r²SCAN+rVV10 gives R-3m CuCrO₂ (1-102) with a Fm-3m CoO (100) overlayer a work of separation of 2.07 J/m², a shortest distance across of 1.97 Å and an interface dipole of -0.589 eV.

r²SCAN+rVV10 gives Pm-3m YbPd(110) on R-3c AlF3(01-12), fit 2 (remark: this method failed a lab check: work of separation) a work of separation of 0.938 J/m².